DFT results

| Crystal | Space group | Method | Formation energy per atom [eV per atom] |
|---|---|---|---|
| intermetallic Ni2AgSn | F-43m | WC | 0.15 |
| intermetallic W3Al | Pm-3n | PBEsol | -0.08 |